[transition-state theory on rev-vdW-DF2//r²SCAN+rVV10] amorphous Al₂O₃ with 7.2 OH/nm², reaction O-H* + Hf(MeCp)2Me2 → O-Hf(MeCp)2Me* + CH4 (Hf(MeCp)2Me2 = dimethylbis(methylcyclopentadienyl)hafnium), surface cell area 2.22 nm², p = 10 Pa (remark: this method missed its lab check on sticking probabilities; one patch of a glass that a learned potential made; the slab has a lower form): lg(k_rev/s⁻¹), T = 250 °C = -8.5, log10 of the reactive uptake coefficient at 250 °C = -1.3
[PBE0-D3(BJ)//ωB97X-D3(BJ)] dissociative electron attachment to gas-phase SbCl₃(NH₃) yielding Cl⁻ and SbCl₂(NH₃) (remark: not checked against measurements): 0 K thermochemical limit for the reaction = -0.07 eV
[CCSD(T)//ωB97X-D3(BJ)] the gas-phase protolysis Al(CH3)3 + HI → Al(CH3)2I + CH4 (remark: the same calculation in ωB97M-V missed its lab check on activation energies; its basis overbinds saddles with such heavy atoms, so the barrier is probably too low): activation enthalpy ΔH‡ at 298 K for the singlet pathway from isolated reactants = 4.0 kJ/mol
[PBE0-D3(BJ)/SMD//B3LYP-D4] aqueous reaction Si(OH)₃-OH + H₃PO₄ (Si-O bond cleavage), 3 extra explicit H2O, [etchant] = 1 M, associative pathway (remark: this method missed its lab check): free energy of the product complex with respect to the isolated reactants at 25 °C = 5.2 kJ/mol